DFT results

We ran HSEsol on Co2Ag2Rh3 (space group Cm) (on the lattice of Co2Ag2Cu3) and found that its calculated energy gap is 0.00 eV.